{"compound": "BiP5", "space_group": "Cm", "method": "r²SCAN+D3(BJ)", "avg. NN distance at the Bi site (3 neighbors) [Å]": 2.653}
{"compound": "FeBiTe", "space_group": "P21/c", "method": "HSE06 hybrid DFT", "avg. NN distance at the Bi site (3 neighbors) [Å]": 2.698}